First-principles data

W₂TcAsSe₅ [Cm, #8] by DFT-HSE06 -> calculated smallest direct gap 1.59 eV